DFT results

formula, case, method, remark, "⟨ICOHP⟩ of Cl–Ti bonds, added Cl bound to 1 Ti [eV]", average covalent bond order ICOBI between Cl and Ti for newly added Cl bonded to 1 Ti
"tetragonal SrTiO₃(001) (TiO₂ termination), clean at the outset, carrying 2.5 adsorbed HCl per nm²", 1.21 nm^2 surface supercell, r2SCAN+rVV10, from a provisional projection, -4.50, 0.90